vdW-DF-cx predicts that rock salt niobium carbide has an elastic stiffness constant C$_{44}$ of 164.4 GPa, a ν$_{VRH}$ of 0.233, a longitudinal sound speed in the polycrystalline material of 8.726 km/s, a v$_t$ (polycrystal) of 5.149 km/s and a Debye temperature from elastic constants of 757.8 K. When NbC (Fm-3m) is measured, the C44 is 150 GPa (rock salt, single crystal), the Poisson's ratio is 0.21 (fcc) and the Debye temperature is 761 K (NaCl type, calorimetric).